We ran DFT-PBEsol on WAl12 [Im-3] (remark: doubtful) and found that its mean density of states in a window of roughly ±0.4 eV centred on E_F is 0.323 states/eV per atom. We ran HSEsol on NbMo3S4Se4 [No. 187] and found that its mean density of states in a window of roughly ±0.4 eV centred on E_F is 0.177 states/eV per atom. We ran DFT-PBEsol on FePd4CoPt3 [No. 8] and found that its mean density of states in a window of roughly ±0.4 eV centred on E_F is 1.103 states/eV per atom, its spin polarization near E_F is -32.57 %, its largest local magnetic moment (spin contribution) is 3.189 Bohr magnetons and its energy of mixing ΔE_mix (reference states: FePd4Pt4 and FePd4Co4, both in space group C2/m) is 0.598 meV per atom. We ran DFT-PBEsol on Ta2Fe3Co [R-3m] and found that its mean density of states in a window of roughly ±0.4 eV centred on E_F is 1.264 states/eV per atom, its spin polarization near E_F is -5.28 % and its largest local magnetic moment (spin contribution) is 1.153 Bohr magnetons. We ran rev-vdW-DF2 on Cd3Sn2PbAs3Sb3 [No. 8] and found that its mean density of states in a window of roughly ±0.4 eV centred on E_F is 0.164 states/eV per atom. We ran vdW-DF2 on V(Ir)[0] in IrSn4 [No. 12] (30-atom cell) and found that its mean density of states in a window of roughly ±0.4 eV centred on E_F is 0.434 states/eV per atom. We ran DFT-PBEsol on V(N)[0] (site 1 of 2) in In8N3As5 [No. 119] (32-atom cell) and found that its mean density of states in a window of roughly ±0.4 eV centred on E_F is 0.345 states/eV per atom. We ran r²SCAN+SOC on V(Ge)[0] (4-fold site) in Sr2Zn4AlGe3 [No. 115] (30-atom cell) and found that its mean density of states in a window of roughly ±0.4 eV centred on E_F is 0.238 states/eV per atom. When Ga substituting for Al (next to 6 Al and 4 Ni) in CaNi5Al7 [C2] (1 in 14) is calculated with r²SCAN+rVV10, the mean density of states in a window of roughly ±0.4 eV centred on E_F is 0.448 states/eV per atom. When a neutral Ba vacancy in BaMgZn2Ga2 [P-3m1] (24-atom cell) is calculated with mBEEF, the mean density of states in a window of roughly ±0.4 eV centred on E_F is 0.412 states/eV per atom. When rhenium on the tin site in Au5Sn [R32] (1 in 4) is calculated with AM05, the mean density of states in a window of roughly ±0.4 eV centred on E_F is 0.434 states/eV per atom. When Au3Ag3Ga [P63/m] is calculated with DFT-r2SCAN, the mean density of states in a window of roughly ±0.4 eV centred on E_F is 0.268 states/eV per atom. When L12 Mg3In [Pm-3m] is calculated with DFT-PBEsol, the mean density of states in a window of roughly ±0.4 eV centred on E_F is 0.394 states/eV per atom. When V(In)[0] (next to 1 Ag, 12 Cu and 3 In) in AgCu8In3 [No. 8] (36-atom cell) is calculated with DFT (LDA), the mean density of states in a window of roughly ±0.4 eV centred on E_F is 0.353 states/eV per atom. When YbZn11 [No. 141] is calculated with DFT-HSE06, the mean density of states in a window of roughly ±0.4 eV centred on E_F is 0.174 states/eV per atom. When Ag3GaBi3S8 [No. 166] is calculated with r²SCAN+D3(BJ)-ATM, the mean density of states in a window of roughly ±0.4 eV centred on E_F is 0.259 states/eV per atom.